{"compound": "HfWSi4", "space_group": "Amm2", "method": "SCAN", "DOS near E_F (about ±0.2 eV) [states/eV per atom]": 0.409}
{"compound": "ordered Ga0.8In0.2N", "space_group": "R-3m", "method": "MACE-MPA-0 (machine-learned potential)", "lowest zone-center optical phonon frequency (negative if imaginary) [cm-1]": 64.90}
{"compound": "α-CuAlCl4", "system": "under uniaxial strain of -0.5% in the [001] direction", "method": "DFT (PBEsol)", "remark": "without LO-TO splitting", "maximum zone-center phonon frequency (no LO-TO splitting) [cm-1]": 499}
{"compound": "AlB3As4", "space_group": "P-43m", "method": "RPBE+D3", "theoretical direct gap E_g,dir [eV]": 0.879}